AuCuV4C2 (space group P-6m2) by r²SCAN -> absorption of a small sphere in water (400 to 700 nm) 14 μm²/μm³, absorption of a small sphere in water (700 to 1350 nm) 4.3 μm²/μm³